Calculations on BaAl₂ZrO₆ in R32, #155 (under 2 GPa) with DFT (PBE) yield a volume of 11.1 Å³ per atom.

Calculations on Sn₂GeSi₃N₈ in Pm, #6 (-1% equibiaxial strain in (001)) with SevenNet-l3i5 (machine-learned potential) yield a volume of 12.9 Å³ per atom.

Calculations on Na₆Cl₅I in Cmmm, #65 (+0.5% equibiaxial strain in (001)) with DFT (PBEsol) yield a volume of 24.2 Å³ per atom.

Calculations on Al2PAs in P213 with PET-OMAD-S (machine-learned potential) yield a volume of 19.8 Å³ per atom.